- clean (001) surface of germanium with 2×1 periodicity, reaction P(SiH3)3(g) → P(SiH3)2* + SiH3* (dissociative adsorption; the two halves go to facing atoms of two dimer rows) at whichever two nearby dimer atoms give the lowest path (bare Ge and bare Ge), lateral cell area of 2.56 nm²: r²SCAN+rVV10 (remark: not checked against measurements) adsorption energy before reaction (negative if bound) -1.45 eV, overall reaction energy, from the separated reactants to the product -1.56 eV, E$_{rxn}$ at the most stable site found (product vs. separated reactants) -2.17 eV
- gas-phase Ir(acac)(CO)···HBr adduct preceding oxidative addition to IrH(acac)Br(CO), singlet; acac: acetylacetonate: PBE0-D3(BJ)//ωB97X-D3(BJ) (remark: not checked against measurements) enthalpy minus the summed enthalpies of the isolated reactants, all at 298 K -108.6 kJ/mol